reaction Si3H8* → SiH3SiH2SiH2* + H* on Si-terminated CoSi2(111) precovered with 1.8 PF3 per nm², surface cell area 1.12 nm² / r2SCAN+rVV10//rev-vdW-DF2 (remark: the same calculation in rev-vdW-DF2 missed its lab check on clean surfaces' barriers) / barrier height from the adsorbed reactant to the transition state 0.40 eV / reverse barrier height, E_b,rev, from products at infinite separation on the surface 1.64 eV / E_TS relative to the gas-phase reactant -0.18 eV
wurtzite AlN, interstitial N, N↑ − N↓ equivalent to 1 μB at q = -2 and 0 μB at q = -3 / HISS (remark: one charge is never the lowest (negative U); this method missed its lab check) / (-3/-2) thermodynamic transition level above the valence band edge 4.63 eV / (-3/-2) thermodynamic transition level below the conduction band edge 1.98 eV
amorphous InGaZnO4 with 6.9 OH per nm², band of the bend of OH bonded to Ga and In (the lower in wavenumber of 2 such; one mode per cell) at the reacting site after the step O-GaMe2* + H2O → O-GaMe(OH)* + CH4 (earlier: GaMe3 binds at O-H and loses Me as CH4), 1.2 nm² cell / rev-vdW-DF2 (remark: such values missed their lab check in r2SCAN+rVV10; one small patch, and a learned potential made the glass; the product may have lower forms) / harmonic frequency 789 cm^-1
amorphous GaZnO_x (Ga/Zn = 5/1), Ga atom (with a share of the trapped electrons; neighbours O at 1.90, 1.93 and 1.95 Å; nearest metal Ga at 2.41 Å; 3.92 Å from the defect) at interstitial H (charge -1; as a hydroxyl; nearest metals Zn at 2.5 Å, Ga at 2.5 Å, Ga at 2.6 Å, Ga at 2.6 Å and Ga at 2.8 Å) / HSE06 on r2SCAN geometries (remark: such values missed their lab check; a learned potential made the glass; metals trap two of the electrons) / ⁷¹Ga quadrupolar coupling constant C_Q -30.0 MHz / electric-field-gradient (EFG) asymmetry η 0.26
alpha-quartz SiO2 [P3_221], substitutional C impurity at the Si site complexed with a Li interstitial defect, charge 0, spin 1/2, about C1 symmetry, nucleus: O with 1 C at 1.32 Å and 1 Si at 1.61 Å, 1.32 Å from the atom with the most spin / DD-PBE0 on HSE06 geometries / isotropic part of the ¹⁷O hyperfine tensor -53.9 MHz / ¹⁷O anisotropic HFCC A_aniso (A∥ = A_iso + 2A_aniso) -16.3 MHz / e²qQ/h for ¹⁷O -10.6 MHz / net spin within the atom's Voronoi cell 0.090 electrons
amorphous InGaO_x (In/Ga = 3/1), O atom (bonded to 3 In and 1 Ga; 2.27 Å from the defect) at interstitial H (charge -1; as a hydroxyl; nearest metals In at 2.4 Å, Ga at 2.6 Å, In at 2.6 Å, In at 2.7 Å and In at 2.8 Å) / HSE06 on r2SCAN geometries (remark: such values missed their lab check; a learned potential made the glass; it may ionize in a larger cell; metals trap two of the electrons, and in HSE06 such forms are almost never as stable as charge +1) / C_Q (e²qQ/h) of ¹⁷O -3.21 MHz
Si(100)-(2×1) with Br-saturated dimers (1 Br on each dimer Si), one impact of a neutral 50 eV Ar atom, incident at 30° from the normal, on a line that passes 1.79 Å from Br 2.1 Å above the top and 1.40 Å from Si at the top, slab at 0 K, at the moment of the greatest force on the projectile / r2SCAN+rVV10 on r2SCAN geometries (remark: not checked against measurements; one trajectory, not a mean) / potential energy relative to the slab at rest and the projectile at infinity 24.78 eV
Mo(CO)6 adsorbed on bare Cu(100), coverage 0.99 per nm², intact / r2SCAN+rVV10 (remark: at best metastable, as a reacted form is lower in r2SCAN+rVV10) / adsorbate net charge from Bader analysis -1.04 e / adsorbate-induced work-function shift, Δφ 0.04 eV